DFT results

Crystal & Space group & System & Theory & Remark & Work function [eV] \\
\hline
NiCo$_{5}$Fe$_{6}$ & - & film, in (10$\bar{1}$0) orientation,, ~10 Å slab cut parallel to {211} of the cubic parent structure, with Ru occupying the outermost Fe sites & BEEF-vdW & doubtful: the cells may differ in a second way, such as a distortion that only some of them made, so their differences needn't come from the stated change & 4.7 \\
AlZr$_{4}$C$_{2}$Sb & P$\bar{6}$m2 & (11$\bar{2}$0) slab, 8.3 Å thick film & hybrid DFT (HSE06) & - & 3.4 \\
Zn$_{2}$LaMg$_{2}$ & I4/mmm & (100) slab, 4.3 Å thick film & DFT (LDA) & - & 3.6 \\
Sn$_{3}$Ni$_{3}$Au & Cm & (010) slab, 8.0 Å thick film & DFT (r2SCAN) & - & 4.6 \\
HfZr4C5 & I4/mmm & (110) surface, 9.3 Å film & DFT (r2SCAN) & - & 4.0 \\
CuNiLaSi$_{2}$ & P4/nmm & (100) slab, 4.1 Å thick film & optPBE-vdW & - & 3.1 \\
AlTi$_{4}$C$_{2}$S & P$\bar{6}$m2 & (11$\bar{2}$0) slab, 7.8 Å thick film & HISS & - & 3.3 \\
AlRh$_{2}$Mg & P4/mmm & (110) slab, 8.5 Å thick film & SCAN+rVV10 & - & 4.6 \\
NiTi$_{6}$As$_{2}$ & - & film, in (10$\bar{1}$0) orientation,, around 12 Å in thickness, indices relative to the ordered structure's axes, outermost Ti exchanged for Zr & hybrid DFT (HSE06) & doubtful & 3.5 \\
CaYRhGa & Amm2 & (010) surface, 4.0 Å film & DFT (r2SCAN) & - & 2.7 \\
BiZnMg & C2/m & nanosheet, thickness 1 layer & r2SCAN+D3(BJ) & doubtful & 4.1 \\
Al$_{2}$Cu$_{2}$Ag & P4/mbm & (100) slab, 3.6 Å thick film & DFT (PBEsol) & - & 4.1 \\
InSc$_{4}$GeC$_{2}$ & P$\bar{6}$m2 & (11$\bar{2}$0) slab, 4.9 Å thick film & DFT (PBEsol) & - & 3.2 \\
ZrHfC & P3m1 & (11$\bar{2}$0) slab, 8.2 Å thick film & hybrid DFT (HSE06) & - & 3.2 \\
CuNi$_{5}$ & P4/mmm & (101) slab, 4.8 Å thick film & hybrid DFT (HSE06) & doubtful & 4.2 \\
Al$_{2}$AuZr & - & film, in (001) orientation,, around 13 Å in thickness, indices relative to the ordered structure's axes, outermost Al exchanged for Ga & hybrid DFT (HSE06) & - & 4.4 \\
AlCuNi$_{2}$ & Pmmm & (110) slab, 8.2 Å thick film & DFT (r2SCAN) & - & 4.9 \\
YPo & Fm$\bar{3}$m & (001) slab, 15.6 Å thick film & DFT (r2SCAN) & - & 3.3 \\
Al$_{3}$Cu$_{4}$W & P4/mmm & (110) slab, 5.8 Å thick film & HSEsol & - & 4.5 \\
Ga$_{2}$Ni$_{5}$Sb & I4/mmm & (100) slab, 3.7 Å thick film & DFT (PBEsol) & - & 4.5 \\
MoW$_{4}$Nb & Cmm2 & (010) slab, 13.4 Å thick film & DFT (PBEsol) & - & 4.8 \\
SnCuCa & P$\bar{6}$2m & (10$\bar{1}$0) slab, 12.7 Å thick film & hybrid DFT (HSE06) & - & 3.0 \\
Ni$_{5}$Pt & P$\bar{3}$m1 & (10$\bar{1}$0) slab, 6.6 Å thick film & hybrid DFT (HSE06) & - & 4.6 \\
Zn$_{4}$Pt$_{5}$Fe & P4/mmm & (110) slab, 7.9 Å thick film & DFT (r2SCAN) & - & 4.8 \\